Crystal	Symmetry	Case	Functional	Nearest-neighbour K–B distance, charge state +1 [angstrom]
zinc-blende boron phosphide	F-43m, cubic	potassium interstitial	r²SCAN	2.33